Calculated properties

r²SCAN predicts that monoclinic MoO6W (P2_1/m) (2/2 superlattice) has an average distance from W to its 5 nearest neighbors of 1.861 Å and an average distance from Mo to its 5 nearest neighbors of 1.853 Å.